First-principles data

formula, case, method, computed smallest direct gap [eV]
InAs, "(110) film, about 11 Å thick, with Sb for the outermost As", HSE06, 1.087